DFT results

crystal  space group  system  method  remark  result
PtSi(011) surface step from NH3* + Cl* to NH2* + HCl* (terminating layer Si, crystal axes b < a < c)  -  -  optB88-vdW//rev-vdW-DF2  the same calculation in rev-vdW-DF2 missed its lab check  activation barrier from reactants adsorbed at infinite separation 1.30 eV
CoAl  Pm-3m, No. 221  randomly distributed O interstitials, concentration of 2.8 per 100 host sites, no thermal vibrations, isotropic average  LDA + Kubo-Greenwood on PBEsol geometries  not checked against measurements; the interstitials may not be on their most stable site; another site could change it twofold or more  electrical resistivity in the T → 0 limit 95.1 micro-ohm cm; specific residual resistivity of the defects ρ0/c 34 μΩ cm per % of sites
one sulfur atom incorporated on the silicon sublattice of CoSi at 0.6 Å below the Co/Si-terminated (100) face  -  S displaced from the lattice site after relaxation  rev-vdW-DF2  this method missed its lab check on pure metals; the clean slab may be magnetic  S-for-Si substitutional energy with μ(S) = E(H2S, gas) − E(H2, gas) and μ(Si) = E(solid Si) per atom 0.35 eV
a-In–Ga–Zn–O with cation ratio In:Ga:Zn = 3:1:2  -  O atom (bonded to 3 In and 1 Zn at 2.12 to 2.29 Å), defect-free, melt-quenched sample 6  r2SCAN meta-GGA  such values missed their lab check; a learned potential made the glass  ¹⁷O quadrupolar coupling constant C_Q 3.90 MHz; asymmetry parameter of the nuclear quadrupole interaction 0.03
an O vacancy near the interface of SiO2 on the polar faces of GaN  -  1.8 Å into the amorphous SiO2 from interface 2, the N face, (000-1), of GaN against SiO2, at a site bonded to 1 Ga + 1 Si  TASK  one site in one model; shallow levels aren't counted; the defect moves or rebonds away from this site  thermodynamically stable charge state for EF at the GaN valence band maximum 2 e; lowest-energy charge state with the Fermi level at the GaN CBM 0.00 e
a-In–Ga–Zn–O with cation ratio In:Ga:Zn = 10:1:1  -  In atom (bonded to 5 O at 2.05 to 2.29 Å), defect-free, melt-quenched sample 1  r²SCAN with semicore states  such values missed their lab check, which had only other elements; a learned potential made the glass  C_Q(¹¹⁵In) 202 MHz
polar Pca2₁ phase of Hf0.5Zr0.5O2 with 6.25 cat.% Ge  -  (001) film, -1% epitaxial strain, one Hf15Zr15Ge2O64 SQS supercell  DFT-LDA  not checked against measurements  mean static k value at fixed strain 22.6; static relative permittivity εr along the film normal at constant strain 24.7; mean high-frequency relative permittivity 5.30; low-frequency dielectric constant along [100], the long axis, at constant strain 19.0; clamped static relative permittivity along b 24.2; ε33^S (static, polar axis c) 24.7
amorphous InGaZnO4 cooled from the melt at 3 K/ps  -  In atom (bonded to 6 O; to 5 O without the defect; 2.69 Å from the defect) at interstitial H (charge +1; as a hydroxyl; nearest metals Ga at 2.5 Å, Ga at 2.6 Å, In at 2.6 Å, In at 2.7 Å and In at 2.7 Å)  r2SCAN meta-GGA  not checked against measurements; a learned potential made the glass; without the cell's charged background, about 0.2 eV higher per unit of positive charge; with the core hole its sign may differ  initial-state contribution to the In 1s binding energy shift from the average over In atoms in the defect-free film -0.01 eV; ΔEB(In 1s, initial state) with respect to the same site in the defect-free cell 0.23 eV